three-step thermal ALD of Ir on the Ir(111) surface with sequential IrCl(CO)$_{3}$, HI and H$_{2}$ exposures (doses: 10 Pa for 2 s then 100 Pa for 10 s then 100 Pa for 10 s, with 5 s purges) was studied in a mean-field microkinetic model on r2SCAN+rVV10//rev-vdW-DF2 (worse than guessing on published processes) (remark: this model missed its lab check; the model has no sink for the precursor's carbon, so any that stays limits growth), where its ALD window lower temperature limit, 50–400 °C scan equals 125 °C.
Within a mean-field microkinetic model on rev-vdW-DF2 (worse than guessing on published processes), Ru thermal ALD on Ru(10$\bar{1}$5) with Ru(acac)2(CO)$_{2}$ as precursor and HCOOH as co-reactant (doses: 10 Pa for 2 s then 100 Pa for 10 s, with 5 s purges, acac: acetylacetonate) (remark: this model missed its lab check; every site acts as a step edge in the model; the precursor already loosens a ligand as it lands; the model has no sink for the precursor's carbon, so any that stays limits growth; the precursor may go on decomposing, so the real window may end far lower; the film may be impure; the window has gaps; near this end, may be a numerical spike) is found to have an ALD window lower temperature limit, 50–400 °C scan of 175 °C.
Within a mean-field microkinetic model on rev-vdW-DF2 (worse than guessing on published processes), thermal-mode ALD Rh on Rh(111) (precursor: Rh(CH$_{2}$CHCH$_{2}$)$_{3}$, co-reactant: O$_{2}$) (doses: 10 Pa for 2 s then 100 Pa for 10 s, with 5 s purges) (remark: this model missed its lab check; depends on steps whose barriers are unknown; the model has no sink for the precursor's carbon, so any that stays limits growth; rests on which adsorbates are assumed to crowd each other; the precursor may go on decomposing, so the real window may end far lower; the film may be impure) is found to have an ALD window lower temperature limit, 50–400 °C scan of 150 °C.